Simulation summary

carbon in Fd-3m, No. 227, Si–Be complex (SiC–BeC), charge 0, atom: C with 3 C at 1.52 to 1.54 Å and 1 Si at 1.80 Å, 1.8 Å from the defect; HSE06 ΔSCF on r²SCAN geometries (remark: such values missed their lab check; one k-point can split like atoms by about 0.3 eV); C 1s core-level shift relative to the perfect crystal -1.39 eV